Calculated properties

Calculations on CuCdAlTe3 (Cm, #8) with r2SCAN with independent particles and HSE06's gap, where absorption reaches 1 per μm yield a photon energy at which absorption reaches 1 per μm of 1.72 eV. With r2SCAN with independent particles and HSE06's gap, where absorption reaches 1 per μm, we obtain for Bi2TiO5 (Cmc21, #36) (gap: HSE06, wavelength: 589, thickness: 500) (remark: by direct transitions alone, 0.13 eV above the indirect gap) a photon energy at which absorption reaches 1 per μm of 4.01 eV. Calculations on CuGaSnSe4 (I-4, #82) with r2SCAN with independent particles and HSE06's gap, where absorption reaches 1 per μm yield a photon energy at which absorption reaches 1 per μm of 1.47 eV. Calculations on ordered GaSb0.125As0.875 (F-43m, #216) with r2SCAN with independent particles and G0W0's gap, where absorption reaches 1 per μm yield a photon energy at which absorption reaches 1 per μm of 1.03 eV. Calculations on InAl2N3 (Cmc21, #36) (gap: HSE06, wavelength: 589, thickness: 500) with r2SCAN with independent particles and HSE06's gap, where absorption reaches 1 per μm yield a photon energy at which absorption reaches 1 per μm of 3.56 eV. With r2SCAN with independent particles and HSE06's gap, where absorption reaches 1 per μm, we obtain for cation-ordered orthorhombic zinc titanium nitride (remark: by direct transitions alone, 0.45 eV above the indirect gap) a photon energy at which absorption reaches 1 per μm of 4.04 eV. With r2SCAN with independent particles and HSE06's gap, where absorption reaches 1 per μm, we obtain for PbBi2Nb2O9 (Cmc21) (gap: HSE06, wavelength: 248, thickness: 500) (remark: by direct transitions alone, 0.68 eV above the indirect gap) a photon energy at which absorption reaches 1 per μm of 4.35 eV. With r2SCAN with independent particles and HSE06's gap, where absorption reaches 1 per μm, we obtain for Tl3SbBr6 (P21/c, #14) a photon energy at which absorption reaches 1 per μm of 2.48 eV. Calculations on stoiberite (Cu5V2O10) (gap: HSE06, wavelength: 589, thickness: 30) with r2SCAN+U with independent particles and HSE06's gap, where absorption reaches 1 per μm (remark: by direct transitions alone, 0.13 eV above the indirect gap) yield a photon energy at which absorption reaches 1 per μm of 3.06 eV. Calculations on K3Mo2Br9 (P63/m) with r2SCAN+U+rVV10 with independent particles and r2SCAN+U+rVV10's gap, where absorption reaches 1 per μm yield a photon energy at which absorption reaches 1 per μm of 3.34 eV. Calculations on Mg2HgZnSe4 (I-42m, #121) with an independent-particle absorption spectrum (r2SCAN+rVV10, shifted to G0W0's gap) yield a photon energy at which absorption reaches 1 per μm of 2.57 eV, a long-wave birefringence by independent particles of 0.045, a spread of the onset of absorption between polarisations of 0.05 eV, a long-wave refractive index by independent particles of 2.34, an electronic permittivity by independent particles of 5.47 and a theoretical height of the onset of absorption above the band gap of 0.02 eV. Calculations on cupromolybdite (Cu3Mo2O9) (gap: HSE06, wavelength: 248, thickness: 500) with r2SCAN+U with independent particles and HSE06's gap, where absorption reaches 1 per μm (remark: by direct transitions alone, 0.08 eV above the indirect gap) yield a photon energy at which absorption reaches 1 per μm of 3.59 eV. Calculations on ε-silver vanadium oxide (gap: HSE06, wavelength: 589, thickness: 500) with r2SCAN+D4 with independent particles and HSE06's gap, where absorption reaches 1 per μm (remark: by direct transitions alone, 0.21 eV above the indirect gap) yield a photon energy at which absorption reaches 1 per μm of 2.05 eV. Calculations on chalcopyrite magnesium germanium phosphide with r2SCAN+rVV10 with independent particles and HSE06's gap, where absorption reaches 1 per μm (remark: 0.75 eV above the gap) yield a photon energy at which absorption reaches 1 per μm of 2.82 eV. Calculations on BaZnPF (P4/nmm, #129) with r2SCAN+rVV10 with independent particles and HSE06's gap, where absorption reaches 1 per μm (remark: 1.41 eV above the gap) yield a photon energy at which absorption reaches 1 per μm of 2.63 eV. With r2SCAN with independent particles and HSE06's gap, where absorption reaches 1 per μm, we obtain for Ga2Te3 (Cc) (remark: by direct transitions alone, 0.52 eV above the indirect gap) a photon energy at which absorption reaches 1 per μm of 1.82 eV.